α-quartz SiO$_2$ (10$\bar{1}$0) slab, vicinal silanol coverage 7.6 nm⁻², etch step (*O)3Si(OH) + HF(g) + H2O(g) → (*O)2SiF(OH) + *OH + H2O(g) (HF breaking the Si-O back bond, with H2O as the proton's relay), 1.31 nm² supercell; transition-state theory on RPBE//r2SCAN+rVV10 (remark: r2SCAN+rVV10 missed its lab check on barriers; a higher saddle may lie on the way); base-10 logarithm of the first-order rate constant in s⁻¹ for reaction of the adsorbed reactant at 25 °C: -30.5; base-10 logarithm of the first-order rate constant in s⁻¹ for reaction of the adsorbed reactant at 250 °C: -12.2; base-10 logarithm of the first-order rate constant in s⁻¹ for reaction of the adsorbed reactant at 600 °C: -2.5
amorphous Ga-Zn oxide (Ga:Zn = 2:1), O atom (neighbours Ga at 1.92 Å (which has 4 O), Zn at 1.94 Å (4 O), Zn at 2.00 Å (4 O), Zn at 2.16 Å (4 O)), defect-free, quenched sample 4, 1 eV broadening, energy scale calibrated to ZnO's measured peak; r2SCAN with half a core hole (remark: such values missed their lab check; a learned potential made the glass); O K-edge onset energy (σ = 0.25 Mb): 532.29 eV; center of mass of the O K-edge XAS spectrum between 528 and 548 eV: 539.13 eV; energy position of peak 1 of 4 in the O K-edge X-ray absorption near-edge structure: 534.9 eV; energy of the 2nd of 4 maxima in the oxygen K-edge X-ray absorption spectrum: 539.0 eV; O K-edge XANES peak position (peak 3 of 4): 541.5 eV; O K-edge XAS peak position (4th of 4 peaks): 544.7 eV
argutite (germanium(IV) oxide), substitutional ruthenium on the germanium site (Ru$_\text{Ge}$), spin-polarized, total moment 2 μB at charge state 0 and 1 μB at charge state -1; r2SCAN + one-dimensional multiphonon theory with HSE06 coupling (remark: other routes probably dominate; such values missed their lab check badly, and real capture can be far faster); direct non-radiative multiphonon capture cross-section for electrons at room temperature, defect initially in charge state 0: 3.3e-24 cm²
amorphous Ga-Zn oxide (Ga:Zn = 1:5), Zn atom (with a share of the trapped electrons; neighbours O at 1.92, 1.94 and 2.01 Å; nearest metal Zn at 2.47 Å; 4.43 Å from the defect) at interstitial H (charge -1; as a hydroxyl; nearest metals Ga at 2.2 Å, Ga at 2.5 Å, Zn at 2.6 Å, Zn at 2.6 Å and Zn at 2.9 Å); LAK ΔSCF on r2SCAN geometries (remark: not checked against measurements; a learned potential made the glass; it may ionize in a larger cell; metals trap two of the electrons, and in HSE06 such forms are almost never as stable as charge +1; without the cell's charged background, about 0.2 eV higher per unit of positive charge); Zn 2p binding energy relative to the average for zinc in the defect-free film: -0.27 eV
gaseous SiMe2(OiPr), name: isopropoxodimethylsilicon; binary-encounter-Bethe (BEB) theory on G0W0 levels//ωB97X-D3(BJ) (remark: this method missed its lab check); maximum of the total ionization cross section σ$_{ion}$(E) for electron collisions: 20.4 Å²
hydroxylated α-Al$_2$O$_3$(0001) (15.3 bridging OH/nm²), band of the Ru-C stretch of C bonded to three C and Ru (mixed with the antisymmetric Ru-C stretch of CH bonded to two C and Ru; one mode per cell) at the reacting site after the step O-H* + Ru(EtCp)2 → O-Ru(EtCp)* + EtCpH, 1.4 nm² supercell; DFT (PBEsol) (remark: the product may have lower forms); d$_{avg}$ of the bonds involved in the stretching mode: 2.101 Å
amorphous Ga-Zn oxide (Ga:Zn = 1:2), Zn atom (bonded to 4 O; 3.46 Å from the defect) at an O vacancy (charge +2; the missing O was bonded to 2 Ga and 2 Zn; nearest metals Zn at 2.1 Å, Ga at 2.5 Å, Ga at 2.6 Å, Ga at 2.6 Å and Zn at 2.7 Å); r2SCAN meta-GGA (remark: such values missed their lab check; a learned potential made the glass); ⁶⁷Zn quadrupolar coupling constant C_Q: 32.6 MHz; quadrupole asymmetry parameter η: 0.82
(0001)-oriented GaN with −1.5% in-plane lattice strain and an otherwise H-covered surface, reaction NH3(g) + CH3* → NH2* + CH4(g) (exchange with a surface group; the molecule's H atom bonds to the surface group's C atom, and the rest of the molecule stays on the surface) at a surface Ga atom, 75% H coverage of the top-layer atoms, H bonded to a neighbouring Ga, lateral cell area 1.02 nm²; r2SCAN+rVV10 (remark: not checked against measurements; includes a rearrangement after desorption); energy required to desorb the gaseous product: -0.14 eV